Crystal & Space group & System & Method & Mean Si–O distance (defect Si to 4 O neighbours) [Å] \\
\hline
hexagonal La$_2$O$_3$ & No. 164 & Si$_{La}$, charge state +1, approximately C_3v symmetry & PBEsol at r2SCAN's lattice & 1.668 \\
monoclinic Ga$_2$O$_3$ & - & Si$_{Ga}$–Ca$_{Ga}$, charge state 0, on 6-fold and 4-fold coordinated Ga sites, C1 symmetry & PBEsol at r2SCAN's lattice & 1.653 \\